DFT results

crystal & space group & system & functional & remark & surface energy per unit area [J/m^2] \\
\hline
orthorhombic hafnium phosphide (Hf3P) & Cmcm, No. 63 & (0 1 0) surface, 5.1 Å slab & HSE06 hybrid DFT & doubtful: it includes the strain energy of another functional's geometry & 2.0 \\
trigonal cesium lead thallium bromide (CsPbTlBr6) & P312, No. 149 & (11-20) surface, 3.8 Å slab & SevenNet-0 (machine-learned potential) & - & 0.1 \\
CaMg2Ir & Cmcm & (001) surface, 12.0 Å film & DFT (PBEsol) & - & 0.9 \\
LuAlSi & Cmcm & (110) surface, 14.7 Å film & HSE06 hybrid DFT & doubtful: it includes the strain energy of another functional's geometry & 1.6 \\